Calculated properties

[r2SCAN+rVV10 on rescaled r2SCAN geometries] NiSi (Pnma, no. 62), Br_i, Br_Si plus the kicked-out Si atom, p_Br2 = 1 bar, competing compounds not considered (remark: not checked against measurements; the small cell strains the interstitial, raising its energy): log10 of the solubility in Br atoms per host atom (100 °C) = -77.7, log10 of the solubility in Br atoms per host atom (400 °C) = -45.2, log10 of the solubility in Br atoms per host atom (800 °C) = -30.1